First-principles data

compound & space group & system & functional & one-dimensional root mean square displacement of strontium atoms at 298 K (PBEsol) [Å] \\
\hline
KSr3BiO6 & R-3c & element: Sr & PBEsol, harmonic & 0.092 \\
SrMgBiH & P3m1 & element: Sr & PBEsol, harmonic & 0.139 \\